Relaxed structures from a DFT study of the gas-phase insertion Nb(CH3)3Cl2 + SiCl2 → Nb(SiCl2CH3)(CH3)2Cl2

They can include metastable forms and fragments. Learned potentials proposed many of the starting structures.

The reactants' complex (3 C, 4 Cl, 9 H, 1 Nb and 1 Si atoms, singlet), relaxed in ωB97X-D3(BJ):
18
pbc="F F F"
Nb 0.217 -0.248 0.366
C 2.253 0.409 0.316
H 2.284 1.507 0.21
H 2.767 -0.035 -0.553
H 2.785 0.121 1.235
C -1.016 1.214 1.282
H -1.361 1.925 0.513
H -1.88 0.849 1.853
H -0.302 1.719 1.961
C 0.023 -2.199 -0.469
H -0.138 -2.127 -1.556
H 1.021 -2.637 -0.275
H -0.753 -2.839 -0.028
Cl 0.34 0.896 -1.862
Cl 0.509 -1.225 2.409
Cl -2.51 2.519 -2.025
Si -1.884 0.609 -2.632
Cl -2.353 -0.46 -0.746
